DFT results

1. alpha-Al2O3 (space group R-3c), Tc on Al's site, in its lowest form at each charge: HSE06 (remark: the supercell may bias an open shell's anisotropy; not checked against measurements) min eig(Pij), elastic dipole tensor, q = -1, EF − E_VBM = 0 (positive for expansion) 10.0 eV, intermediate principal value of the elastic dipole tensor (positive = expansive) for charge state -1, Fermi level at the VBM 17.9 eV, elastic dipole tensor, max. principal value (q = -1, EF at VBM, > 0 for expansion) 17.9 eV
2. migration of atomic hydrogen out toward the stepped (211) face of iridium, subsurface (up to 2.15 Å deep) → surface, most stable site of each, for the weakest-bound H at 15.1 atoms/nm² (11/cell), others still adsorbed: rev-vdW-DF2 (remark: not checked against measurements; a lower route may have been missed) energy barrier for the entire pathway, neglecting zero-point vibrational energy 0.02 eV, ΔZPE‡ 0.02 eV, attempt frequency at 300 °C 8.9e+12 s⁻¹